DFT (r2SCAN) predicts that NbMo2Se2Te4 (space group P3m1) has a N(E) within ~0.4 eV of EF of 0.490 states/eV per atom. DFT (r2SCAN) predicts that Hf incorporated on the Y sublattice (next to 12 Ir, 1 Y and 3 Zr) in Y3ZrIr8 (space group Cm) (1 out of 9) (remark: doubtful: this method may have relaxed the cell to another structure than the given one) has a N(E) within ~0.4 eV of EF of 0.694 states/eV per atom. DFT (LDA) predicts that Y5Ru2Ga (space group Fmmm) has a N(E) within ~0.4 eV of EF of 0.806 states/eV per atom. DFT (PBEsol) predicts that Ga incorporated on the Sn sublattice in InSnSb (space group P3m1) (11.1% Ga substitution) has a N(E) within ~0.4 eV of EF of 0.451 states/eV per atom. r²SCAN+D3(BJ)-ATM predicts that Re incorporated on the Pd sublattice in Cu3Au-type PdCu3 (1 out of 8) has a N(E) within ~0.4 eV of EF of 0.464 states/eV per atom. HISS predicts that a neutral Sc-on-Pt antisite in ScPtAl (space group Pnma) (24-atom cell) has a N(E) within ~0.4 eV of EF of 0.398 states/eV per atom. DFT (PBEsol) gives the neutral Mo vacancy in Chevrel-phase Mo6BiSe8 (30-atom supercell) a N(E) within ~0.4 eV of EF of 0.439 states/eV per atom. DFT (r2SCAN) gives Al incorporated on the Zn sublattice in Rh2NiZn4 (space group I4/mmm) (1 out of 16) a N(E) within ~0.4 eV of EF of 0.230 states/eV per atom.